Computed values

r2SCAN+rVV10 predicts that the reaction Ga-O-H* + Zr(NMe2)4 → Ga-O-Zr(NMe2)3* + HNMe2 (next cycle's ligand exchange; following O-H* + GaMe3 → O-GaMe2* + CH4 and then O-GaMe2* + H2O → O-GaMe(OH)* + CH4 and then O-GaMe(OH)* + H2O → O-Ga(OH)2* + CH4; the grafted Ga is bonded to one O and one OH of the surface) on α-cristobalite SiO$_2$(101) slab with 4.9 single Si–OH groups per square nanometer of surface (1.63 nm² supercell) (remark: other bonds change too; the starting surface has a lower form; charges from the smooth valence density) has a Bader charge of the reacting O atom at the transition state of -1.33 e, a Bader charge of the reacting H atom at the transition state of 0.61 e, a Bader charge of the reacting Zr atom at the transition state of 2.39 e and a Bader charge of the reacting N atom at the transition state of -1.29 e.